Task: estimate the vdW-DF-C09 result for the V_N× defect (site 1 of 4) in AlB3N4 in Pm (pure-element reservoirs, 32-atom supercell) (remark: doubtful: it includes the strain energy of another functional's geometry).
Answer: ΔE_f 7.01 eV

Q: What does r²SCAN give for a neutral Ti interstitial in TaTiSe4 in P-6m2 (24-atom cell, from the pure elements) (remark: doubtful: it includes the strain energy of another functional's geometry)?
A: The ΔE_f is -2.38 eV.

Task: estimate the r2SCAN+D3(BJ)-ATM result for the N_i× defect in SnGe3Si2N8 in Pm (pure-element reservoirs, 28-atom supercell).
Answer: ΔE_f 4.37 eV

Q: What does PET-OMat-S (machine-learned potential) give for the V_Ge× defect (site 4 of 4) in Ge4Si3C in R3m (pure-element reservoirs, 32-atom supercell)?
A: The ΔE_f is 1.71 eV.

Q: What does GGA-PBEsol give for the N_i× defect in ordered Sn1.5Ge1.5N4 in R-3m (pure-element reservoirs, 28-atom supercell)?
A: The ΔE_f is 3.33 eV.

Q: What does GGA-PBEsol give for the Ge_Si× defect (site 2 of 5) in ordered Si2.5Ge0.5N4 in Pm (pure-element reservoirs, 42-atom supercell) (remark: doubtful: it includes the strain energy of another functional's geometry)?
A: The ΔE_f is 2.74 eV.

Task: estimate the GGA-PBEsol result for the Cu_Al× defect in 2H-copper aluminum oxide in P6_3/mmc (pure-element reservoirs, 32-atom supercell).
Answer: ΔE_f 6.53 eV

Q: What does GGA-PBE give for the V_O× defect (site 8 of 8) in ordered Hf0.25Ti0.75O2 in Pm (pure-element reservoirs, 24-atom supercell) (remark: doubtful: it includes the strain energy of another functional's geometry)?
A: The ΔE_f is 5.69 eV.

Task: estimate the revPBE result for the Sr_i× defect in strontium dialuminate (SrAl4O7) in C2/c (pure-element reservoirs, 24-atom supercell) (remark: doubtful: it includes the strain energy of another functional's geometry).
Answer: ΔE_f 2.14 eV

Q: What does DFT-LDA give for the O_i× defect in tetragonal tungsten disilicide (27-atom supercell, Si-rich conditions) (remark: doubtful: it includes the strain energy of another functional's geometry)?
A: The ΔE_f is 0.63 eV.

Q: What does vdW-DF-C09 give for the V_Ti× defect in ordered Hf0.8Ti0.2C in R-3m (pure-element reservoirs, 40-atom supercell) (remark: doubtful: it includes the strain energy of another functional's geometry)?
A: The ΔE_f is 9.48 eV.

Task: estimate the GGA-PBE result for a neutral B interstitial in AgSnSe2 in R-3m (28-atom cell, from the pure elements).
Answer: ΔE_f 1.88 eV

Task: estimate the GGA-PBE result for the V_Na× defect (10-fold site) in silver sodium oxide (Ag3Na5O4) in I4/mmm (pure-element reservoirs, 24-atom supercell).
Answer: ΔE_f 1.87 eV

Task: estimate the AM05 result for the V_Ge× defect in GeSi2C2Sn in P3m1 (pure-element reservoirs, 24-atom supercell) (remark: doubtful: it includes the strain energy of another functional's geometry).
Answer: ΔE_f 0.33 eV

Q: What does r2SCAN+SOC give for the V_N× defect (site 1 of 2) in Nb4CN2 in I-4m2 (pure-element reservoirs, 35-atom supercell) (remark: doubtful: it includes the strain energy of another functional's geometry)?
A: The ΔE_f is 2.30 eV.

Q: What does GGA-PBE give for the V_Ti× defect in ordered TiSi0.5Ge0.5 in P2/m (pure-element reservoirs, 24-atom supercell)?
A: The ΔE_f is 1.82 eV.

Task: estimate the SevenNet-l3i5 (machine-learned potential) result for a neutral N vacancy (next to 5 Sc and 1 Y) in YSc6AlN8 in C2/m (32-atom cell, from the pure elements).
Answer: ΔE_f 3.38 eV

Q: What does GGA-PBEsol give for a neutral Cu vacancy in SrLuCuS3 in Cmcm (36-atom cell, from the pure elements)?
A: The ΔE_f is 1.21 eV.

Task: estimate the DFT-LDA result for the V_Nb× defect in sodium tantalum niobium oxide (Na2TaNbO6) in R-3 (pure-element reservoirs, 40-atom supercell) (remark: doubtful: it includes the strain energy of another functional's geometry).
Answer: ΔE_f 18.34 eV

Q: What does GGA-PBE give for the V_Se× defect in ordered HfS1.5Se0.5 in P3m1 (pure-element reservoirs, 24-atom supercell) (remark: doubtful: it includes the strain energy of another functional's geometry)?
A: The ΔE_f is 3.39 eV.

Q: What does r²SCAN give for a neutral Hg vacancy in HgZnS2 in P3m1 (36-atom cell, from the pure elements)?
A: The ΔE_f is 2.33 eV.

Q: What does MACE-MPA-0 (machine-learned potential) give for the S_Co× defect in zinc cobalt sulfide (ZnCo2S4) in Fd-3m (pure-element reservoirs, 28-atom supercell)?
A: The ΔE_f is 2.74 eV.

Task: estimate the RPBE result for a neutral Sn interstitial in rock-salt SnSe in Fm-3m (32-atom cell, Se-rich).
Answer: ΔE_f 2.81 eV

Q: What does MACE-MPA-0+D3(BJ) (machine-learned potential) give for the W_Mo× defect (next to 6 S) in WMoS3Se in P3m1 (pure-element reservoirs, 36-atom supercell)?
A: The ΔE_f is 0.10 eV.

Q: What does PET-OMat-S+D3(BJ) (machine-learned potential) give for a neutral Se vacancy in Sn2S3Se in P3m1 (24-atom cell, from the pure elements)?
A: The ΔE_f is 1.44 eV.

Task: estimate the SevenNet-0 (machine-learned potential) result for a neutral Ga interstitial in CuPt-ordered Ga2AsSb in R3m (28-atom cell, from the pure elements).
Answer: ΔE_f 1.39 eV

Task: estimate the GGA-PBEsol result for the Zr_Ti× defect in ordered Zr0.5Ti0.5Si2 in P2/c (pure-element reservoirs, 36-atom supercell).
Answer: ΔE_f 0.00 eV

Q: What does GGA-PBEsol give for the V_Al× defect (next to 9 Al and 3 Cu) in Ta-Cu-Al compound TaCuAl10 in P-1 (pure-element reservoirs, 36-atom supercell)?
A: The ΔE_f is 0.32 eV.

Task: estimate the PET-MAD-S 1.6 (machine-learned potential) result for the V_C× defect (site 2 of 3) in Pb2Si3C5 in C2 (pure-element reservoirs, 30-atom supercell).
Answer: ΔE_f 0.22 eV

Q: What does MACE-MPA-0 (machine-learned potential) give for a neutral P vacancy (site 2 of 2) in Li8P2BrCl in P2/m (24-atom cell, from the pure elements)?
A: The ΔE_f is 3.13 eV.

Q: What does PET-OMat-S (machine-learned potential) give for the V_Ta× defect (site 2 of 2) in tetratantalum hafnium pentacarbide (HfTa4C5) in Immm (pure-element reservoirs, 30-atom supercell)?
A: The ΔE_f is 4.35 eV.

Task: estimate the PW91 result for a neutral Li vacancy in ferroelectric LiNbO3 in R3c (40-atom cell, from the pure elements) (remark: doubtful: it includes the strain energy of another functional's geometry).
Answer: ΔE_f 5.19 eV